DFT results

Calculations on BaBO3 (space group P1) (under an applied pressure of 4.5 GPa) with HISS yield a theoretical bandgap of 5.73 eV.
Calculations on BeO (space group P42/mnm) (-2% axial strain in the [110] direction) with PET-MAD-S 1.6 (machine-learned potential) yield a lowest zone-centre optic mode frequency (negative when imaginary) of 175.0 cm^-1.
With r²SCAN, we obtain for BaAg2PtAu (space group I4mm) (lattice parameters set to BaMg2PtAu values) a ⟨dNN⟩ of 2.841 Å and an avg. NN distance at the Ag site (8 neighbors) of 2.967 Å.
With HSE06+BSE, we obtain for Mg2OS (space group Pmmn) (under an applied pressure of 2 GPa) a n_BSE(589 nm) of 2.285.
Calculations on TiSO (space group P21212) with r2SCAN+rVV10 yield a lowest zone-centre optic mode frequency (negative when imaginary) of 78.11 cm^-1.
Calculations on ZrSiC2 (space group P3m1) ((0001)-plane biaxial strain: +2.4%) with TASK yield a theoretical bandgap of 1.46 eV.
Calculations on galena (PbS) (space group Fm-3m) ((111)-plane biaxial strain: +1%) with PBEsol yield an a of 5.921 Å, a ρ_calc of 7.658 g/cm3, a ⟨dNN⟩ of 2.961 Å, a d_min(S–first shell) of 2.961 Å, a longest S bond length in the first coordination shell of 2.961 Å and an out-of-plane strain ε⊥ for the (111) orientation of -1.083 %. Experiment gives unstrained PbS (Fm-3m) a density of 7.5 g/cm³ (300 K). Experiment gives unstrained PbS (galena, Fm-3m) a = 5.92 Å.
With r2SCAN+SOC, we obtain for TaAs2 (space group P4/nmm) a formation energy from the elements of -0.26 eV/atom.
Calculations on Cd2Zn2STe2Se (space group Pm) with r²SCAN yield a lowest zone-centre optic mode frequency (negative when imaginary) of 32.56 cm^-1.
Calculations on CuNi4AlP (space group P4/mmm) with r²SCAN yield an atomic volume of 11.4 Å3/atom.
With HSE06, we obtain for SrCaTi2N4 (space group P4mm) an a of 3.822 Å, a cell parameter along the c axis of 7.600 Å, a ρ_calc of 4.181 g/cm3 and a ⟨dNN⟩ of 2.036 Å.
Calculations on ordered GaP0.6As0.4 (space group Cm) with PBEsol yield a hole effective mass (harmonic mean over directions) of 0.170 m0, a VRH shear modulus G of 48.98 GPa, a VRH Young's modulus of 121.6 GPa, a polycrystalline Poisson's ratio ν (Hill average) of 0.241 and an estimated Vickers hardness (empirical correlation) of 7.396 GPa.
Calculations on InGa2AlAsSb3 (space group Cm) with PBEsol yield a longitudinal sound velocity vl (polycrystalline) of 4.203 km/s, an isotropic aggregate VS of 2.374 km/s and a θD from elastic constants of 257.4 K.
With PBEsol+U, we obtain for Cd5S3SeTe (space group Imm2) a theoretical direct band gap of 0.395 eV.
With optB86b-vdW, we obtain for L12 TiPt3 (space group Pm-3m) (-1% uniaxial strain along [111]) a mean density of states in a window of roughly ±0.2 eV centred on EF of 0.458 states/eV per atom, a Fermi-surface average of vF of 2.458 10⁵ m/s, an E(ε) − E(0) of 1.823 meV/atom and a uniaxial stress (tension positive) of -3.778 GPa.
Calculations on Ag3TeO4F (space group P-43m) with PBEsol yield an atomic volume of 15.3 Å3/atom.
Calculations on Fe2Mn2Al (space group R-3m) with HISS yield a mean density of states in a window of roughly ±0.2 eV centred on EF of 0.464 states/eV per atom, a spin polarization ratio near the Fermi energy of -47.81 % and a largest local magnetic moment (spin contribution) of 4.200 μ_B.
Calculations on MgSc2GeN4 (space group I-42m) (lattice parameters set to MgSc2SiN4 values) with RS-DDH yield a theoretical bandgap of 4.37 eV.
Calculations on Sc2IrCo (space group Fm-3m) with PBEsol yield a formation energy from the elements of -0.71 eV/atom.
Calculations on Ge2AlGa3O8 (space group P1) with PBEsol yield an isotropic aggregate VS of 2.404 km/s and a θD from elastic constants of 328.0 K.
Calculations on Pd3Zn (space group P-6m2) with r²SCAN yield an atomic volume of 14.6 Å3/atom.
Calculations on SrPbHf2O6 (space group Imm2) with MACE-MPA-0 (machine-learned potential) yield a formation energy from the elements of -3.15 eV/atom.
With PET-MAD-S 1.6 (machine-learned potential), we obtain for Mg7In (space group P-6m2) a lowest zone-centre optic mode frequency (negative when imaginary) of 92.08 cm^-1.
With PBEsol0, we obtain for ZrTi2GeO8 (space group Cmmm) a theoretical bandgap of 4.27 eV.
Calculations on MgBeCu2F8 (space group P-1) with r²SCAN yield a magnetization M of 0.17 Bohr magnetons per atom.
With PET-MAD-S 1.6 (machine-learned potential), we obtain for Ga2S2Se (space group I41md) an average κL at room temperature of 4.586 W/mK, a lattice thermal conductivity perpendicular to the c axis at room temperature of 4.526 W/mK, a lattice contribution to the c-axis thermal conductivity at room temperature of 4.706 W/mK and an average lattice thermal conductivity of the isotopically pure crystal at room temperature of 4.663 W/mK.
With PBEsol, we obtain for TaB4 (space group P63/mmc) a bulk modulus B0 of 270 GPa.
With r2SCAN+SOC, we obtain for Cd2PtAg (space group P4/mmm) a formation energy from the elements of -0.21 eV/atom.
With HSE06, we obtain for CuGeP2 (space group I-42d) (remark: without LO-TO splitting) a maximum zone-center phonon frequency (no LO-TO splitting) of 369 cm^-1.
With PBEsol, we obtain for GeTaSi2C3Sn (space group Cm) a θD from elastic constants of 375.0 K.
Calculations on MgTiZnGa (space group Pmmm) with HISS yield a lowest zone-centre optic mode frequency (negative when imaginary) of 137.5 cm^-1.
With PET-MAD-S 1.6 (machine-learned potential), we obtain for Na2SrBiF (space group P4/mmm) a lowest zone-centre optic mode frequency (negative when imaginary) of 67.75 cm^-1.